## InAlP2 (P-4m2)
r²SCAN results
absorption length at 30.4 nm (TDDFT): 65.7 nm
absorption length at 58.4 nm (TDDFT): 40.2 nm
reflectance at a wavelength of 30.4 nm from time-dependent density functional theory: 0.09 %
reflectance at a wavelength of 58.4 nm from time-dependent density functional theory: 3.2 %

## cubic RuTlCs2F6 (Fm-3m)
r²SCAN results
absorption length at 30.4 nm (TDDFT): 21.0 nm
absorption length at 58.4 nm (TDDFT): 10.3 nm
reflectance at a wavelength of 30.4 nm from time-dependent density functional theory: 0.58 %
reflectance at a wavelength of 58.4 nm from time-dependent density functional theory: 6.05 %

## CsFeSiO4 (Pna21)
r²SCAN results
absorption length at 30.4 nm (TDDFT): 27.7 nm
absorption length at 58.4 nm (TDDFT): 7.9 nm
reflectance at a wavelength of 30.4 nm from time-dependent density functional theory: 0.52 %
reflectance at a wavelength of 58.4 nm from time-dependent density functional theory: 13.4 %

## AlB2-type uranium disilicide
r²SCAN results
absorption length at 30.4 nm (TDDFT): 21.0 nm
absorption length at 58.4 nm (TDDFT): 22.2 nm
reflectance at a wavelength of 30.4 nm from time-dependent density functional theory: 0.94 %
reflectance at a wavelength of 58.4 nm from time-dependent density functional theory: 4.17 %

## hexagonal Al2ScB6 (P6/mmm)
r²SCAN results
absorption length at 30.4 nm (TDDFT): 17.5 nm
absorption length at 58.4 nm (TDDFT): 12.3 nm
reflectance at a wavelength of 30.4 nm from time-dependent density functional theory: 1.13 %
reflectance at a wavelength of 58.4 nm from time-dependent density functional theory: 30.6 %

## MgMnTiO4 (Imma)
r²SCAN results
absorption length at 30.4 nm (TDDFT): 16.5 nm
absorption length at 58.4 nm (TDDFT): 9.3 nm
reflectance at a wavelength of 30.4 nm from time-dependent density functional theory: 0.66 %
reflectance at a wavelength of 58.4 nm from time-dependent density functional theory: 6.6 %

## Mo3Cr2MnB4 (Amm2)
r²SCAN results
absorption length at 30.4 nm (TDDFT): 10.5 nm
absorption length at 58.4 nm (TDDFT): 5.9 nm
reflectance at a wavelength of 30.4 nm from time-dependent density functional theory: 1.39 %
reflectance at a wavelength of 58.4 nm from time-dependent density functional theory: 33.0 %

## cubic Cr4AlSe8 (F-43m)
r²SCAN results
absorption length at 30.4 nm (TDDFT): 155.9 nm
absorption length at 58.4 nm (TDDFT): 18.4 nm
reflectance at a wavelength of 30.4 nm from time-dependent density functional theory: 0.13 %
reflectance at a wavelength of 58.4 nm from time-dependent density functional theory: 9.2 %
attenuation length at λ = 30.4 nm normalized to its value at λ = 58.4 nm: 8.5

## FeSi-type ruthenium monosilicide
r²SCAN results
absorption length at 30.4 nm (TDDFT): 22.8 nm
absorption length at 58.4 nm (TDDFT): 7.7 nm
reflectance at a wavelength of 30.4 nm from time-dependent density functional theory: 0.94 %
reflectance at a wavelength of 58.4 nm from time-dependent density functional theory: 32.4 %

## cubic V4CaS8 (F-43m)
r²SCAN results
absorption length at 30.4 nm (TDDFT): 48.0 nm
absorption length at 58.4 nm (TDDFT): 12.1 nm
reflectance at a wavelength of 30.4 nm from time-dependent density functional theory: 0.26 %
reflectance at a wavelength of 58.4 nm from time-dependent density functional theory: 14.9 %

## tetragonal Ru2EuAs2 (I4/mmm)
r²SCAN results
absorption length at 30.4 nm (TDDFT): 22.5 nm
absorption length at 58.4 nm (TDDFT): 12.0 nm
reflectance at a wavelength of 30.4 nm from time-dependent density functional theory: 0.70 %
reflectance at a wavelength of 58.4 nm from time-dependent density functional theory: 8.3 %

## double perovskite RuLuSr2O6
r²SCAN results
absorption length at 30.4 nm (TDDFT): 10.8 nm
absorption length at 58.4 nm (TDDFT): 10.7 nm
reflectance at a wavelength of 30.4 nm from time-dependent density functional theory: 2.81 %
reflectance at a wavelength of 58.4 nm from time-dependent density functional theory: 4.34 %

## Tl2Mn3S6 (C2/m)
r²SCAN results
absorption length at 30.4 nm (TDDFT): 31.3 nm
absorption length at 58.4 nm (TDDFT): 14.0 nm
reflectance at a wavelength of 30.4 nm from time-dependent density functional theory: 0.28 %
reflectance at a wavelength of 58.4 nm from time-dependent density functional theory: 8.6 %

## SrVSe3 (P21)
r²SCAN results
absorption length at 30.4 nm (TDDFT): 56.4 nm
absorption length at 58.4 nm (TDDFT): 19.6 nm
reflectance at a wavelength of 30.4 nm from time-dependent density functional theory: 0.31 %
reflectance at a wavelength of 58.4 nm from time-dependent density functional theory: 3.7 %

## EuRhIn2 (Cmcm)
r²SCAN results
absorption length at 30.4 nm (TDDFT): 14.2 nm
absorption length at 58.4 nm (TDDFT): 16.4 nm
reflectance at a wavelength of 30.4 nm from time-dependent density functional theory: 0.95 %
reflectance at a wavelength of 58.4 nm from time-dependent density functional theory: 1.96 %

## Al2CS (I-42d)
r²SCAN results
absorption length at 30.4 nm (TDDFT): 119.0 nm
absorption length at 58.4 nm (TDDFT): 25.8 nm
reflectance at a wavelength of 30.4 nm from time-dependent density functional theory: 0.34 %
reflectance at a wavelength of 58.4 nm from time-dependent density functional theory: 10.3 %